Computed values

At the PBEsol level, Ca on C's site in 3C-SiC [F-43m] (charge +2, Ca relaxed off the site) (remark: from a small supercell, whose images affect the defect strongly) shows an on-site spring constant k_min of calcium in the most compliant direction of 4.7 eV/Å², a middle eigenvalue of the on-site force-constant matrix of Ca of 13.5 eV/Å² and a maximum principal value of the onsite force-constant tensor Φ_ii of the calcium atom of 22.4 eV/Å².